Calculated properties

* ZnTe in P6422: DFT-PBEsol density ρ 6.371 g/cm³, mean nearest-neighbour distance 2.664 Å, length of lattice vector a 4.266 Å, c 9.576 Å, average Zn-site bond length (2 nearest neighbors) 2.664 Å; vs experimental value: ZnTe (F-43m): density 5.636 g/cm³ (300 K)
* PtNi3GeSi in P3m1, #156: DFT-PBEsol density ρ 10.97 g/cm³, mean nearest-neighbour distance 2.386 Å, length of lattice vector a 3.976 Å, c 5.218 Å, average Pt-site bond length (14 nearest neighbors) 2.675 Å
* In3GaO6 in R-3, #148, ordered, space group R-3, 12% unlike pairs: DFT-PBE density ρ 6.817 g/cm³, mean nearest-neighbour distance 2.078 Å, length of lattice vector a 5.437 Å, c 29.12 Å
* Na2H2SbCl in Pm, #6: DFT-PBE density ρ 2.427 g/cm³, mean nearest-neighbour distance 2.255 Å, length of lattice vector a 4.317 Å, unit-cell edge length b 4.033 Å, c 8.077 Å, lattice angle β of the conventional cell 93.26 deg
* MnGa in P213: DFT-PBEsol density ρ 7.954 g/cm³, mean nearest-neighbour distance 2.448 Å, length of lattice vector a 4.704 Å, average Ga-site bond length (13 nearest neighbors) 2.700 Å
* double perovskite LiBa2ReO6: DFT (r2SCAN) density ρ 6.988 g/cm³, mean nearest-neighbour distance 2.110 Å, length of lattice vector a 8.123 Å, average Ba-site bond length (12 nearest neighbors) 2.876 Å; vs experimental value: a = 8.118 Å (cubic ordered perovskite)
* SnCdO2 in Cm, #8: rev-vdW-DF2 density ρ 6.994 g/cm³, mean nearest-neighbour distance 2.246 Å, length of lattice vector a 4.743 Å, unit-cell edge length b 4.639 Å, c 11.38 Å, lattice angle β of the conventional cell 93.25 deg
* Rb3La2P3 in R-3m, #166: DFT-PBEsol density ρ 2.995 g/cm³, mean nearest-neighbour distance 3.057 Å, length of lattice vector a 9.025 Å, c 14.79 Å, average La-site bond length (3 nearest neighbors) 2.739 Å